Calculated properties

[r²SCAN] h-BN, Mg–N defect pair (Mg_B–N_B), at the experimental lattice parameters, charge state +1 (remark: such values missed their lab check): initial-state N 1s binding-energy shift from the perfect crystal (one atom 3.1 Å from the defect's centre) = 3.95 eV
[r²SCAN] wurtzite AlN [P63mc], Ca on Al's site next to Zr on Al's site, charge 0 (remark: such values missed their lab check): initial-state N 1s binding-energy shift from the perfect crystal (one atom 1.4 Å from the defect's centre) = -0.21 eV, initial-state N 1s binding-energy shift from the perfect crystal (one atom 2.1 Å from the defect's centre) = 0.39 eV, initial-state N 1s binding-energy shift from the perfect crystal (mean over 2 atoms 2.7 Å from the defect's centre) = -0.99 eV, initial-state N 1s binding-energy shift from the perfect crystal (mean over 2 atoms 3.2 Å from the defect's centre) = 0.28 eV, initial-state N 1s binding-energy shift from the perfect crystal (one atom 3.7 Å from the defect's centre) = -0.77 eV, initial-state N 1s binding-energy shift from the perfect crystal (one atom 4.2 Å from the defect's centre) = 0.72 eV
[r²SCAN] β-Si3N4 [P63/m], Ge–Hf defect pair (Ge_Si–Hf_Si), in the q = -2 charge state (remark: such values missed their lab check): initial-state N 1s binding-energy shift from the perfect crystal (one atom 3.0 Å from the defect's centre) = -1.73 eV, initial-state N 1s binding-energy shift from the perfect crystal (one atom 3.4 Å from the defect's centre, the lower in value of 2 sorts there) = -2.73 eV, initial-state N 1s binding-energy shift from the perfect crystal (one atom 3.4 Å from the defect's centre, the higher in value of 2 sorts there) = -0.35 eV, initial-state N 1s binding-energy shift from the perfect crystal (one atom 3.6 Å from the defect's centre) = -0.89 eV, initial-state Si 2p binding-energy shift from the perfect crystal (one atom 3.8 Å from the defect's centre) = -1.09 eV, initial-state Si 2p binding-energy shift from the perfect crystal (one atom 3.9 Å from the defect's centre) = -0.92 eV
[r²SCAN] wurtzite GaN, Ag incorporated on the Ga sublattice (Ag_Ga), in the q = -2 charge state (remark: such values missed their lab check): initial-state N 1s binding-energy shift from the perfect crystal (one atom 2.2 Å from the defect's centre) = -1.60 eV, initial-state N 1s binding-energy shift from the perfect crystal (mean over 3 atoms 2.3 Å from the defect's centre) = -1.70 eV